Computed values

## ZrO2 with the monoclinic P21/c structure and 6.25% cationic substitution by Si, Zr30Si2O64 SQS supercell, one configuration, matched to the polar phase's (001) plane at +3% biaxial strain, own lowest-energy orientation
r2SCAN+rVV10 results
mean Bader charge of Si: 3.29 e
mean Bader charge of Zr: 2.68 e
mean Bader charge of O: -1.36 e

## antipolar Pbca phase of HfO2 with 12.5% Si substitution on the cation sublattice, cell and ions relaxed to zero stress, single Hf28Si4O64 SQS cell
r2SCAN+rVV10 results
mean Bader charge of Si: 3.28 e
mean Bader charge of Hf: 2.73 e
mean Bader charge of O: -1.40 e

## antipolar Pbca phase of Hf0.5Zr0.5O2 with 6.25% Si substitution on the cation sublattice, Hf15Zr15Si2O64 SQS supercell, one configuration, matched to the polar phase's (111) plane at +2% biaxial strain, own lowest-energy orientation
r2SCAN+rVV10 results
mean Bader charge of Si: 3.27 e
mean Bader charge of Hf: 2.73 e
mean Bader charge of Zr: 2.69 e
mean Bader charge of O: -1.37 e

## t-Hf0.5Zr0.5O2 (space group P42/nmc) with 3.12% Si on cation sites and 1.56% uncompensated V_O per O site, cell and ions relaxed to zero stress, single Zr16Hf15SiO63 SQS cell
r2SCAN+rVV10 results
mean Bader charge of Si: 3.30 e
mean Bader charge of Hf: 2.74 e
mean Bader charge of Zr: 2.62 e
mean Bader charge of O: -1.37 e

## monoclinic P21/c HfO2 co-doped with Si (3.12%) and Sn (3.12%) on the cation sublattice, cell and ions relaxed to zero stress, single Hf30SiSnO64 SQS cell
r2SCAN+rVV10 results
mean Bader charge of Si: 3.28 e
mean Bader charge of Hf: 2.72 e
mean Bader charge of Sn: 2.61 e
mean Bader charge of O: -1.37 e

## Si-doped polar orthorhombic (Pca2_1) ZrO2 with Si on 3.12% of the cation sites and uncompensated vacancies on 1.56% of the O sites, cell and ions relaxed to zero stress, single Zr31SiO63 SQS cell
r2SCAN+rVV10 results
mean Bader charge of Si: 3.30 e
mean Bader charge of Zr: 2.65 e
mean Bader charge of O: -1.36 e

## silicon-doped HfO2 in the polar Pca2_1 phase, Si on 6.25% of cation sites, (111) epitaxial film, -2% biaxial strain, alloy modeled by one Hf30Si2O64 SQS
r2SCAN+rVV10 results
mean Bader charge of Si: 3.31 e
mean Bader charge of Hf: 2.72 e
mean Bader charge of O: -1.38 e

## Si/Ti co-doped tetragonal HfO2 (P42/nmc) with 3.12% Si and 3.12% Ti on the cation sites, cell and ions relaxed to zero stress, single Hf30SiTiO64 SQS cell
r2SCAN+rVV10 results
remark: the tetragonal cell is distorted, and is tetragonal only on average
mean Bader charge of Si: 3.31 e
mean Bader charge of Hf: 2.74 e
mean Bader charge of Ti: 2.35 e
mean Bader charge of O: -1.37 e

## monoclinic HfO2 (P21/c) with 6.25% of its metal sites occupied by Si and 3.12% of its O sites empty, the vacancies being uncompensated, cell and ions relaxed to zero stress, single Hf30Si2O62 SQS cell
r2SCAN+rVV10 results
mean Bader charge of Si: 1.96 e
mean Bader charge of Hf: 2.71 e
mean Bader charge of O: -1.37 e

## antipolar Pbca phase of Hf0.5Zr0.5O2 with 6.25% Si substitution on the cation sublattice, cell and ions relaxed to zero stress, single Hf15Zr15Si2O64 SQS cell
r2SCAN+rVV10 results
mean Bader charge of Si: 3.27 e
mean Bader charge of Hf: 2.73 e
mean Bader charge of Zr: 2.69 e
mean Bader charge of O: -1.37 e